DFT results

Within LDA, Hg3Se2Te in C2 is found to have a theoretical band gap of 0.4 eV.
Ni1 Ti2 V1 in P4/mmm, No. 123 was studied in HSE, where its theoretical band gap equals 0.0 eV.
Within GGA-PBEsol, SrAgIBr5 in P1 is found to have a bulk modulus of 10 GPa.
Ba1 P2 Rh1 Ru1 in I-4m2, No. 119 was studied in SevenNet-l3i5 (machine-learned potential), where its lowest optical phonon at the zone centre (negative if imaginary) equals 60.35 cm⁻¹.
Within MS-PBEl, La2Y2PSbBi2 in P2/m (+1.2% biaxial strain in the (100) plane) is found to have a density of states within about 0.2 eV of the Fermi level of 0.144 states/eV per atom.
Within r²SCAN, Al1 In3 O8 Zn2 in R-3m, No. 166 (remark: without LO-TO splitting) is found to have a highest zone-center phonon frequency of 636 cm⁻¹.
Within SOGGA11, C2 Si1 Zr1 in P3m1, No. 156 (at 10 GPa) is found to have a volume of 13 Å³ per atom.
Ti3Cu4Sn2 in P-62m was studied in GGA-PBEsol, where its formation energy equals -0.2 eV per atom.
Within PET-OMat-S (machine-learned potential), BaVN3 in Cmcm is found to have a volume of 16 Å³ per atom.
Ir1 Li1 P1 Sc1 in F-43m, No. 216 was studied in MACE-MPA-0 (machine-learned potential), where its volume equals 14 Å³ per atom.
Cu1 Hf2 Rh1 in P4/mmm, No. 123 was studied in HISS, where its theoretical band gap equals 0.0 eV.
Sr2SSe in R-3m was studied in DD-RSH-CAM, where its theoretical band gap equals 3.8 eV.